Crystal, Symmetry, System, Functional, Remark, Result
ZnTe, F-43m, "30° Shockley partial, Burgers vector 1/6⟨112⟩, line along ⟨110⟩, glide plane (111), core structure: glide set, unreconstructed, dipole array with cores 20 Å apart", dielectric-dependent r2SCAN hybrid on r2SCAN geometries, the same calculation in r2SCAN missed its lab check, "E_core − E_core(lowest structure in r2SCAN), Te/Zn core average 0.003 eV/Å"
"InGaZnO4 (amorphous, low density, 5.24 g/cm³)", -, "Zn atom (neighbours O at 1.96, 1.98 and 2.03 Å; nearest metal Ga at 2.77 Å; 1.81 Å from the defect) at an O vacancy (charge +1; the missing O was bonded to 1 Ga and 2 Zn; nearest metals Ga at 1.5 Å, Zn at 1.8 Å, Zn at 2.1 Å, Zn at 3.4 Å and Ga at 3.6 Å)", r2SCAN, not checked against measurements; a learned potential made the glass; the isotropic part lacks core polarization; this form is never the stable one in HSE06, isotropic ⁶⁷Zn hyperfine coupling constant 327 MHz; zinc-67 principal hyperfine parameter A of smallest magnitude 317 MHz; intermediate-magnitude principal value of the ⁶⁷Zn hyperfine tensor 318 MHz; zinc-67 principal hyperfine parameter A of largest magnitude 346 MHz